Simulation summary

crystal, space group, system, method, remark, result
Hg3SeTe2, P3m1, -, DFT-HSE06, -, computed HOMO-LUMO gap 0.000 eV
CuF3, -, 2D form, DFT-HSE06, doubtful: two programs disagree under PBEsol, computed HOMO-LUMO gap 3.781 eV
Y3In3ZrTe8, R-3m, "neutral In antisite on the Y site (InY), calculated in a cell of 30 atoms", DFT-HSE06, -, computed HOMO-LUMO gap 0.000 eV
ordered HfS1.2Se0.8, C2/m, "substitutional Sb on the Se site (SbSe) (site 1 of 2), on 1 of 12 sublattice sites", rVV10, -, computed HOMO-LUMO gap 0.000 eV
SrCaCu2F8, I-4, "Cr substituting for Cu (site 2 of 2), 1 in 8", DD-r²SCANH, -, computed HOMO-LUMO gap 3.765 eV; net spin magnetic moment per cell 9 μB; max. atomic spin moment ms 2.611 μB
β-HgS, F-43m, "Pd substituting for Hg, 1 in 16", DFT-r2SCAN, -, computed HOMO-LUMO gap 0.000 eV
Ga7P3As4, R3m, "neutral As antisite on the Ga site (AsGa) (site 1 of 7), calculated in a cell of 42 atoms", DFT-PBEsol, -, computed HOMO-LUMO gap 0.160 eV
Ca3Cu2Zn2P4, P-3m1, "neutral Zn-on-P antisite (4-fold site), 44-atom cell", DFT-HSE06, doubtful, computed HOMO-LUMO gap 0.000 eV; net spin magnetic moment per cell 0.500 μB; max. atomic spin moment ms 0.026 μB
ordered Cd0.6Zn0.4S0.4Se0.6, Cm, "substitutional As on the Se site (AsSe) (next to 1 Cd and 3 Zn), on 1 of 9 sublattice sites", HLE16, -, computed HOMO-LUMO gap 0.000 eV
Pb2SnS2Se, P-3m1, "substitutional Sb on the Se site (SbSe), on 1 of 4 sublattice sites", DFT-HSE06, -, computed HOMO-LUMO gap 0.000 eV
Ba2SrNBi, P4/mmm, "neutral Li interstitial, 30-atom cell", BEEF-vdW, -, computed HOMO-LUMO gap 0.000 eV
Ba3Mn2WO9, P-3m1, "neutral O vacancy (VO) (next to 1 Mn and 1 W), calculated in a cell of 30 atoms", SCAN0, "doubtful: the moment doesn't fit the electron count, so bands are partly filled on this k-mesh", computed HOMO-LUMO gap 0.000 eV; net spin magnetic moment per cell 17 μB; max. atomic spin moment ms 4.248 μB
In2NP, P3m1, "neutral In vacancy (VIn) (site 4 of 6), calculated in a cell of 36 atoms", B1WC, "doubtful: the moment doesn't fit the electron count, so bands are partly filled on this k-mesh", computed HOMO-LUMO gap 0.000 eV; net spin magnetic moment per cell 1.501 μB; max. atomic spin moment ms 0.393 μB
As2Se3, C2/m, "substitutional Ti on the As site (TiAs) (6-fold site), 12.5% Ti substitution", r²SCANh, -, computed HOMO-LUMO gap 0.606 eV; net spin magnetic moment per cell 1 μB; max. atomic spin moment ms 0.883 μB
Sr3Bi2Se6, R-3m, "substitutional Sn on the Bi site (SnBi), on 1 of 6 sublattice sites", HISS, -, computed HOMO-LUMO gap 0.591 eV; net spin magnetic moment per cell 1 μB; max. atomic spin moment ms 0.214 μB
HgZn2S2Te, P3m1, -, DFT-PBEsol, -, computed HOMO-LUMO gap 0.000 eV
In2Al4PSb5, P1, "neutral P antisite on the Al site (PAl) (site 1 of 4), calculated in a cell of 24 atoms", DFT-HSE06, -, computed HOMO-LUMO gap 0.000 eV
PbSnS2, R3m, "substitutional Ga on the Sn site (GaSn), on 1 of 7 sublattice sites", r²SCAN+rVV10, -, computed HOMO-LUMO gap 0.000 eV
rock-salt SnTe, Fm-3m, "substitutional Cr on the Sn site (CrSn), on 1 of 16 sublattice sites", HISS, "doubtful: the moment doesn't fit the electron count, so bands are partly filled on this k-mesh", computed HOMO-LUMO gap 0.000 eV; net spin magnetic moment per cell 4.75 μB; max. atomic spin moment ms 4.411 μB
MgHg6Te7, Cm, "neutral native Hg interstitial (Hg(i)), calculated in a cell of 42 atoms", HSEsol, -, computed HOMO-LUMO gap 0.190 eV
ordered In0.5Ga0.5S0.5Te0.5, P-6m2, "neutral O interstitial defect (O(i)), calculated in a cell of 32 atoms", MS0, -, computed HOMO-LUMO gap 0.000 eV
CrRuFeGe, R3m, "neutral Ge vacancy (VGe), calculated in a cell of 32 atoms", BEEF-vdW, -, computed HOMO-LUMO gap 0.000 eV
In2Ga5Sb7, Cm, "As substituting for Sb (site 3 of 7), 1 in 21", TM, -, computed HOMO-LUMO gap 0.000 eV
ordered In0.5Ga0.5P0.75As0.25, Cm, "substitutional Pb on the In site (PbIn) (next to 4 P), on 1 of 8 sublattice sites", vdW-DF, "doubtful: the moment doesn't fit the electron count, so bands are partly filled on this k-mesh", computed HOMO-LUMO gap 0.000 eV
ordered GaP0.5Sb0.5, P1, "neutral native Ga interstitial (Ga(i)), calculated in a cell of 24 atoms", DFT-PBEsol, -, computed HOMO-LUMO gap 0.000 eV
TiPt3S8, P-3m1, "substitutional Bi on the Pt site (BiPt) (site 1 of 2), on 1 of 12 sublattice sites", DFT (LDA), -, computed HOMO-LUMO gap 0.000 eV
beta-GaS, P63/mmc, "Si substituting for S, 1 in 16", HSE06+D3(BJ), -, computed HOMO-LUMO gap 0.872 eV
LiPb5Cd2Te8, P1, near pair, DFT (LDA), -, computed HOMO-LUMO gap 0.000 eV
ordered Ga0.75Al0.25As0.5Sb0.5, Cmm2, "neutral Al antisite on the As site (AlAs), calculated in a cell of 32 atoms", DFT (LDA), -, computed HOMO-LUMO gap 0.000 eV
Rh6Sn6SbS5, P1, near pair, DFT-HSE06, -, computed HOMO-LUMO gap 0.000 eV
C, R-3m, "substitutional S (SC) (site 2 of 2), on 1 of 52 sublattice sites", DFT-r2SCAN, -, computed HOMO-LUMO gap 0.028 eV
In6GaAs7, Cm, "Sn substituting for In (site 6 of 6), 1 in 18", DFT-HSE06, -, computed HOMO-LUMO gap 0.000 eV